Calculated properties

Ca2IrO4 (space group P-62m) by r²SCAN (remark: the magnetic order is undecided) → max. atomic moment 0.45 μ_B, magnetisation μ<sub>0M</sub> 0.05 T, unsigned degree of spin polarisation at E<sub>F</sub> 41 %, energy change from FM to the most stable non-FM ordering -4 meV per magnetic atom